First-principles data

Q: What does GGA-PBE give for LuGaO3 [P63/mmc] (-1.6% biaxial strain in the (11-20) plane)?
A: The ε_zz (z normal to the (11-20) plane) is 1.655 %.

Q: What does GGA-PBE give for wurtzite indium antimonide [P63mc] (biaxial ε_∥ = -1%, (11-20) plane)?
A: The ε_zz (z normal to the (11-20) plane) is 0.756 %.

Task: estimate the GGA-PBEsol result for CuPt-ordered GaP0.5As0.5 (biaxial ε_∥ = +1.5%, (11-20) plane).
Answer: ε_zz (z normal to the (11-20) plane) -0.757 %

Q: What does GGA-PBEsol give for CaPt5 [P6/mmm] (biaxial ε_∥ = -2%, (11-20) plane)?
A: The ε_zz (z normal to the (11-20) plane) is 2.155 %.